Calculated properties

* RaNaP (space group Pnma, orthorhombic): r²SCAN volume 30 Å3/atom
* ThLaN (space group P-3m1, trigonal): r2SCAN+rVV10 volume 24 Å3/atom
* Zr3O (space group P-31m): r²SCAN mass density 6.65 g/cm3, energy above the lowest-energy combination of other phases 47 meV/atom, atomization energy per atom 6.45 eV per atom, DOS(EF) 0.69 per eV per atom
* V2TiC2 (space group Immm, orthorhombic): r²SCAN volume 11 Å3/atom
* Pd5As3 (space group P3_121, trigonal): r2SCAN+rVV10 total magnetic moment per atom 0.0 Bohr magnetons per atom
* GeSiO4 (space group P2/c), (001) surface: r²SCAN surface energy 1.6 J/m2
* V2Sc3MgLiN6 (space group R3m, rhombohedral): r²SCAN total magnetic moment per atom 0.0 Bohr magnetons per atom
* CdPd11Ni4Se2 (space group P4/mmm, tetragonal): r²SCAN volume 15 Å3/atom
* IrLi2Se6 (space group P2_1/c, monoclinic), no spin: r²SCAN volume 20 Å3/atom
* SnAlInO5 (space group P-1, triclinic): r2SCAN+rVV10 volume 12 Å3/atom
* Th2InFeAsO5 (space group P2_1/m, monoclinic): r²SCAN shear modulus of elasticity 50 GPa, elastic modulus 133 GPa
* Ta4WFe (space group P4/mmm): r²SCAN total magnetic moment per atom 0.0 Bohr magnetons per atom
* TlAsO3 (space group P2_1, monoclinic): a learned potential, on a structure that the potential relaxed and DFT didn't V_MLIP (MLIP-relaxed geometry, not DFT-relaxed) 18.10 Å3/atom, MLIP formation energy (MLIP-relaxed structure, no DFT relaxation) -1.255 eV per atom, ΔE_MLIP vs. competing phases (MLIP-relaxed, not DFT-relaxed) 63 meV/atom
* Mo5O14Cl2 (space group Cm, monoclinic), (010) facet: r2SCAN+rVV10 surface energy 0.1 J/m2
* InNaGeAs (space group R-3m, rhombohedral): r2SCAN+rVV10 total magnetic moment per atom 0.0 Bohr magnetons per atom
* Mo2WN6 (space group P6_3/mmc, hexagonal): r²SCAN calculated E_gap 1.3 eV
* Ir2As2S5 (space group Pc, monoclinic): the learned potential PET-MAD, at its own relaxed structure and not DFT's volume after relaxation with a machine learning potential 20.86 Å3/atom, E_f (MLIP energies, MLIP-relaxed geometries) -0.378 eV per atom, machine-learned force field energy above the hull of competing phases at MLFF-optimised geometries 86 meV/atom
* NbGeAs (space group P4/nmm, tetragonal): r²SCAN exothermicity of the N2 uptake reaction 2.66 eV per molecule, relative mass taken up as N2 in the first step 2.9 %
* SrIrGa (space group P4/nmm): r²SCAN compression modulus 46 GPa
* VTi2Mn2LiO8 (space group P4_32_12, tetragonal), element: Li: r2SCAN+U average binding energy of lithium to the host lattice 2.86 eV, mean deinsertion voltage from the starting composition to the Li-free host 2.86 V, volume expansion on Li insertion, relative to the empty host -0.1 %, energy of the fully Li-extracted structure relative to competing phases 29 meV/atom, largest strain induced by complete lithium deinsertion 0.5 %
* W3S7 (space group R-3m, rhombohedral): r2SCAN+rVV10 mass density 7.23 g/cm3, energy above the lowest-energy combination of other phases 324 meV/atom, atomization energy per atom 5.17 eV per atom, DOS(EF) 0.30 per eV per atom
* RbFe5Ti5F36 (space group P2/m): r2SCAN+U total magnetic moment per atom 0.0 Bohr magnetons per atom
* LuEr2C2 (space group I4_1/amd, tetragonal): r²SCAN mass density 9.12 g/cm3, energy above the lowest-energy combination of other phases 57 meV/atom, DOS(EF) 0.37 per eV per atom
* Co4Nb5Ge (space group P2/c, monoclinic): r²SCAN (remark: the magnetic order is undecided) total magnetic moment per atom 0.0 Bohr magnetons per atom
* MnTiSc3P5 (space group P6_3/mmc, hexagonal): r2SCAN+rVV10 formation energy -1.4 eV per atom
* ordered Hf0.5Zr1.5C (space group Cmmm, orthorhombic): r²SCAN mass density 7.67 g/cm3, energy above the lowest-energy combination of other phases 40 meV/atom, atomization energy per atom 7.16 eV per atom, DOS(EF) 0.35 per eV per atom
* BO (space group Pnnm, orthorhombic), (010) facet: r2SCAN+rVV10 VBM depth below vacuum 6.4 eV
* Cu2Ga2O5 (space group P-1): r²SCAN volume 11 Å3/atom
* CuBa5C2O2 (space group Immm, orthorhombic): r²SCAN volume 31 Å3/atom
* SrIn2GeO6 (space group Cmmm): r²SCAN total magnetic moment per atom 0.0 Bohr magnetons per atom
* CuGeO3 (space group Pnma, orthorhombic): r2SCAN+U shear modulus of elasticity 50 GPa, elastic modulus 129 GPa
* BiY3Li4F16 (space group P-4, tetragonal): HSE calculated E_gap 7.5 eV